DFT results

formula & symmetry & case & method & result \\
\hline
stannite-type Cu2HgSnTe4 & - & - & HSE06 & computed largest energy gap near the Fermi level 0.449 eV; computed HOMO-LUMO gap 0.449 eV \\
CuInTe2 & I-42d & Ti substituting for In, 1 in 10 & HLE16 & M_tot per cell 0.999 μ_B; largest local spin magnetic moment μ_spin 1.497 μ_B \\
PtAgO2 & C2/m & - & r²SCAN & mean atomic volume 13.2 A^3/atom \\
CaTiSb2 & R-3m & Hf_Ti center, 25% Hf & HSE06 & DOS near EF (about ±0.4 eV) 0.229 states/eV per atom \\
Pb2SnS3 & Immm & (001) surface, 12.4 Å film & LDA & computed minimum direct band gap 0.815 eV \\
CoPt2 & P-62m & (10-10) slab, 18.9 Å film & HISS & DOS near EF (about ±0.2 eV) 0.269 states/eV per atom; electron spin polarization in an energy window around EF -25.10 %; largest local spin magnetic moment μ_spin 2.567 μ_B \\
ordered Cd0.8Hg0.2Te0.3S0.1Se0.6 & Pm & - & Stillinger-Weber (force field) & G_VRH 24.55 GPa; E_Hill 63.17 GPa; highest zone-center phonon frequency of the computed cell 350.0 1/cm; mixing energy relative to Cd4HgS2Se3 and Cd4HgTe2Se3 in the R3m structure 3.503 meV/atom; Hill-averaged Poisson ratio 0.287; longitudinal wave velocity of the polycrystalline aggregate 3.635 km s⁻¹ \\
TiNb2SiGe5 & C2 & - & r²SCAN & computed VBM–CBM gap 0.00 eV \\
Ti8C4NO3 & R-3m & neutral V_O center, 32-atom cell & r²SCAN & DOS near EF (about ±0.4 eV) 0.366 states/eV per atom \\
CaPt3P & I4mm & neutral P_i center, 25-atom cell & r²SCAN & DOS near EF (about ±0.4 eV) 0.419 states/eV per atom \\
AgCrTiS4 & P2 & In_Ti center (site 2 of 2), 1 in 4 & r²SCAN & lattice parameter a 6.078 Å; b-axis length 7.052 Å; c-axis lattice parameter 6.444 Å; average of the 6 shortest interatomic distances from the doping site 2.575 Å; lattice volume change on a per-atom basis 2.689 % \\
TaW2Mo & Imm2 & (010) slab, 9.0 Å film & PBEsol & computed VBM–CBM gap 0.00 eV \\
SrSn2 & P-3m1 & As substituting for Sn, 1 in 18 & PBEsol & energy of substitution 0.24 eV \\
ZrAuZn2 & Cmcm & - & HSEsol & DOS near EF (about ±0.4 eV) 0.369 states/eV per atom \\
ordered Si0.5Ge1.5N2O & P1 & neutral V_N center (site 4 of 4), 30-atom cell & r²SCAN & M_tot per cell 1 μ_B; largest local spin magnetic moment μ_spin 0.247 μ_B \\
Sr3AgIn & Cmcm & (001) surface, 8.5 Å film & HSE06 & DOS near EF (about ±0.2 eV) 0.733 states/eV per atom \\